Simulation summary

| Crystal | System | Functional | Remark | Activation barrier from the adsorbed state [eV] | TS energy relative to separated reactants [eV] | Reaction energy from the separated reactants to the adsorbed products [eV] | net reaction energy with reactants and products at infinite separation [eV] | E_des of the gaseous product [eV] |
|---|---|---|---|---|---|---|---|---|
| amorphous Al2O3 with 7.2 OH per nm², carrying the product of MoF6 → MoF5* + F* (with one of the surface's O pulled off it and onto the Mo in the product's settled form, so that the unit has no bond to the surface) | reaction MoOF5* + H2 → MoHOF4* + HF, 1.11 nm² of surface per supercell | rev-vdW-DF2//r2SCAN+rVV10 | not checked against measurements; one patch of a glass that a learned potential made; the precursor's own reaction is doubtful; the slab has a lower form | 1.65 | 1.56 | 0.61 | 1.16 | 0.55 |